Crystal, System, Method, Remark, Result
gas-phase reaction Mg(thd)2 + H2O → Mg(OH)(thd) + Hthd, "thd: 2,2,6,6-tetramethyl-3,5-heptanedionato", ωB97M-V//PBE0-D3(BJ), not checked against measurements, reaction enthalpy at 298 K 137.8 kJ/mol; Gibbs energy of reaction at 298 K and 1 bar 118 kJ/mol; Gibbs energy of reaction at 500 K and 1 bar 102 kJ/mol; Gibbs energy of reaction at 700 K and 1 bar 85 kJ/mol
exchange reaction CuI(g) + BH3(g) → CuH(g) + BH2I(g), -, ωB97M-V//ωB97X-D3(BJ), not checked against measurements, reaction enthalpy at 298 K 91.2 kJ/mol; Gibbs energy of reaction at 100 °C and 1 bar 88.8 kJ/mol; Gibbs energy of reaction at 200 °C and 1 bar 88.2 kJ/mol; Gibbs energy of reaction at 300 °C and 1 bar 87.4 kJ/mol; Gibbs energy of reaction at 400 °C and 1 bar 86.6 kJ/mol
gas-phase reaction Ir(CH2CHCH2)(CO)3 → Ir(CO)3 + CH2CHCH2, -, rev-vdW-DF2//PBE0-D3(BJ), not checked against measurements, reaction enthalpy at 298 K 251.4 kJ/mol
insertion reaction WO2Cl2 + SiCl2 → WO2(SiCl3)Cl in the gas phase, -, CCSD(T)//ωB97X-D3(BJ), the same calculation in ωB97M-V missed its lab check on transition metals' reaction enthalpies, reaction enthalpy at 298 K -111.3 kJ/mol
gas-phase reaction B(NHtBu)3 → B(NH2)(NHtBu)2 + Me2C=CH2, -, r2SCAN-D4//PBE0-D3(BJ), not checked against measurements, reaction enthalpy at 298 K 55.4 kJ/mol
the gas-phase oxidative addition RhCp + H2 → RhH2Cp, -, PBE0-D3(BJ)//ωB97X-D3(BJ), the same calculation in ωB97M-V missed its lab check on transition metals' reaction enthalpies, reaction enthalpy at 298 K -114.3 kJ/mol
gas-phase reaction NiCp(NO) → NiCp + NO, -, ωB97M(2)//PBE0-D3(BJ), not checked against measurements, reaction enthalpy at 298 K 341.9 kJ/mol
gas-phase reaction MoOCl4 + Si(OCH3)(OSiH3)3 → MoO(CH3O)Cl3 + SiCl(OSiH3)3, second reactant: a molecular model of a methoxy group; surface modeled: silica, r2SCAN-D4//ωB97X-D3(BJ), not checked against measurements, reaction enthalpy at 298 K -21.1 kJ/mol
gas-phase oxidative addition of H2O to PtCl2(CO) to form PtH(OH)Cl2(CO), -, PBE0-D3(BJ)//ωB97X-D3(BJ), the same calculation in ωB97M-V missed its lab check on transition metals' reaction enthalpies, reaction enthalpy at 298 K 53.7 kJ/mol
gas-phase reaction Mo(acac)3 → Mo(acac)2(CH3) + CH3C(O)CHCO, acac: acetylacetonate, ωB97M-V//PBE0-D3(BJ), not checked against measurements, reaction enthalpy at 298 K 312.7 kJ/mol
gas-phase reaction WOI2 → WOI + I, -, r2SCAN-D4//PBE0-D3(BJ), not checked against measurements, reaction enthalpy at 298 K 322.5 kJ/mol
the gas-phase protolysis SiCl4 + HCOOH → SiCl3OCHO + HCl, -, CCSD(T)//ωB97X-D3(BJ), -, reaction enthalpy at 298 K -2.6 kJ/mol
gas-phase reaction cyclo[C(CH3)CH2CH2CH2CH2CH] → cyclo[C(CH3)CHCH2CH2CHCH] + H2, -, r2SCAN+rVV10//PBE0-D3(BJ), not checked against measurements, reaction enthalpy at 298 K 116.6 kJ/mol
gas-phase reaction AlH2(NMe2) → AlH3 + MeN=CH2, -, ωB97M-V//PBE0-D3(BJ), not checked against measurements, reaction enthalpy at 298 K 191.4 kJ/mol; Gibbs energy of reaction at 298 K and 1 bar 145 kJ/mol; Gibbs energy of reaction at 500 K and 1 bar 114 kJ/mol; Gibbs energy of reaction at 700 K and 1 bar 84 kJ/mol
gas-phase reaction InCp + NH3 → In(NH2) + CpH, -, r2SCAN-D4//PBE0-D3(BJ), not checked against measurements, reaction enthalpy at 298 K 120.4 kJ/mol
the gas-phase oxidative addition MoCp(CO)(NO) + SiH2Cl2 → MoH(SiHCl2)Cp(CO)(NO), -, ωB97M-V//ωB97X-D3(BJ) (ωB97X-V for some structures), this method missed its lab check on transition metals' reaction enthalpies; the bond is only partly broken in the product, reaction enthalpy at 298 K -175.7 kJ/mol; Gibbs energy of reaction at 100 °C and 1 bar -105.6 kJ/mol; Gibbs energy of reaction at 200 °C and 1 bar -86.0 kJ/mol; Gibbs energy of reaction at 300 °C and 1 bar -66.6 kJ/mol; Gibbs energy of reaction at 400 °C and 1 bar -47.2 kJ/mol